Calculated properties

formula	case	functional	remark	result
hexagonal La2O3(0001), clean at the outset, after O→Cl exchange of 1.7 O per nm² with 2 Cl per O removed	periodic surface cell, 1.20 nm² in area	r²SCAN+rVV10	from a provisional projection	avg. ICOHP (La–O back bonds, intact), before modification, surface La binding 1 added Cl -3.08 eV; post-modification mean ICOHP of surviving back bonds to O at surface La bonded to 1 added Cl -3.41 eV
initially bare (110) surface of rutile GeO2 after exchanging 5.6 oxygen atoms per square nanometer for 2 bromine atoms apiece	periodic surface cell, 1.07 nm² in area	r²SCAN+rVV10	a rebuilt layer, which a real surface needn't reach; from a provisional projection; sensitive to the slab's thickness	initial mean ICOHP of the Ge–O back bonds that survive modification, for surface Ge that ends up lifted and bonded to 3 added Br -6.11 eV; mean ICOHP after surface treatment for the intact germanium–oxygen back bonds of a lifted surface Ge attached to 3 added Br -7.30 eV
TiO2-terminated tetragonal SrTiO3(001), initially bare, with 7.4 O per nm² each replaced by 2 F	periodic surface cell, 1.21 nm² in area	r²SCAN+rVV10	a rebuilt layer, which a real surface needn't reach; from a provisional projection; the slab may be too thin	initial mean ICOHP of the Sr–O back bonds that survive modification, for surface Sr that ends up lifted and bonded to 5 added F -0.64 eV; mean ICOHP after surface treatment for the intact strontium–oxygen back bonds of a lifted surface Sr attached to 5 added F -0.17 eV